| compound | system | theory | remark | activation barrier from the adsorbed reactant [eV] |
|---|---|---|---|---|
| reaction MoH2Cp2* → MoH2(cyclo[CCHCHCHCH])(Cp)* + H* on Mo(111) | - | r²SCAN+rVV10//rev-vdW-DF2 | the same calculation in rev-vdW-DF2 missed its lab check; an adsorbate's ring lies on the surface, and has nearly left its metal; it probably has a faster way to split; only an estimate, as no saddle converged; further bonds break past the saddle | 1.31 |
| reaction Rh(C2H4)2(acac)* → Rh(C2H4)(acac)* + C2H4* on Rh(211) precovered with 7.9 O per nm² | 1.78 nm² cell, acac: acetylacetonate | RPBE//rev-vdW-DF2 | the surface itself rearranges; DFT didn't follow the whole path; the reactant is unbound in this method, so this means little | 1.96 |